DFT results

A surface Hf atom (bonded to 5 O and F, and to Cl of the adsorbate; 3.4 Å below the adsorbate-free surface's top heavy atom) beside reacted Si2Cl6 (split into Cl5FSi2 (with F from the slab, on Hf) and Cl (on Hf)) on amorphous HfO2 with a surface fluorine density of 6.7 nm⁻² (adsorbed at an areal density of 0.84/nm²) was studied in r2SCAN ΔSCF on r2SCAN+rVV10 geometries (remark: its lab check passed, but had no case like this; one small patch, and a learned potential made the glass; the surface is metastable, as it has a lower form; other products may be lower; less sure for a transition metal in a compound), where its Hf 4f7/2 BE shift from the substrate signal equals 0.69 eV, its Hf 4f7/2 initial-state shift vs. the substrate line equals 0.64 eV and its relaxation contribution to the Hf 4f7/2 chemical shift with respect to the substrate peak equals 0.05 eV.